Calculated properties

RPBE on rescaled r2SCAN geometries predicts that the V_Mo–S complex in cubic Mo3Si in #223 (sulfur with 6 Mo and 3 Si in its coordination shell) (remark: not checked against measurements) has a ZPE-uncorrected E_bind(S_i–vacancy) with attraction taken as positive of 5.40 eV and a zero-point-corrected vacancy binding energy E_bind of interstitial S (ZPE from r2SCAN, positive when binding is favorable) of 5.42 eV. PBEsol on rescaled r2SCAN geometries gives the V_Ti–S complex in orthorhombic TiSi in #62 (S coordinated by 1 Si and 4 Ti, host Si displaced from the lattice sites) (remark: not checked against measurements) a ZPE-uncorrected E_bind(S_i–vacancy) with attraction taken as positive of 2.98 eV and a zero-point-corrected vacancy binding energy E_bind of interstitial S (ZPE from r2SCAN, positive when binding is favorable) of 2.99 eV. r2SCAN+rVV10 on rescaled r2SCAN geometries predicts that one sulfur atom captured by a single vacancy in cubic Pt in #225 (S coordinated by 8 Pt) (remark: not checked against measurements; run without spin, though r2SCAN would give the crystal moments; the small cell strains the interstitial, raising its energy) has a ZPE-uncorrected E_bind(S_i–vacancy) with attraction taken as positive of 2.13 eV and a zero-point-corrected vacancy binding energy E_bind of interstitial S (ZPE from r2SCAN, positive when binding is favorable) of 2.18 eV. PBEsol on rescaled r2SCAN geometries predicts that one sulfur atom captured by a single vacancy in cubic Ta in #229 (S coordinated by 5 Ta) (remark: not checked against measurements) has a ZPE-uncorrected E_bind(S_i–vacancy) with attraction taken as positive of 2.92 eV and a zero-point-corrected vacancy binding energy E_bind of interstitial S (ZPE from r2SCAN, positive when binding is favorable) of 2.96 eV. r2SCAN+rVV10 on rescaled r2SCAN geometries predicts that the V_Si–S complex in cubic CoSi in #198 (sulfur with 7 Co and 6 Si in its coordination shell) (remark: not checked against measurements; the small cell strains the interstitial, raising its energy) has a ZPE-uncorrected E_bind(S_i–vacancy) with attraction taken as positive of 7.65 eV and a zero-point-corrected vacancy binding energy E_bind of interstitial S (ZPE from r2SCAN, positive when binding is favorable) of 7.68 eV.